Crystal & Case & Functional & Remark & Integrated IR absorption intensity per cell, polarised along the surface normal [km/mol] \\
\hline
hydrogen-covered 2×1 silicon (001) surface & band of the scissor of GeH2 bonded to two Si (one mode per cell) at the reacting site before the step H* + H* → H2(g) (with both atoms from the first of two neighbouring top atoms that aren't dimerised (SiH-H and GeH-H); each site atom also has an outer H), cell area 2.4 nm² & rev-vdW-DF2 & not checked against measurements & 6.8 \\